Computed values

crystal	space group	case	functional	formation enthalpy [eV atom⁻¹]
trigonal SnPdCuAu	P3m1, No. 156	-	DFT-PBEsol	-0.01
TaWS4	-	sheet	DFT-PBE	-0.92
orthorhombic Co8PrAs5	Pmmn, No. 59	-	DFT-PBE	-0.35
orthorhombic Nb3TaN4	Pmm2, No. 25	-	PET-MAD-S 1.6 (machine-learned potential)	-1.34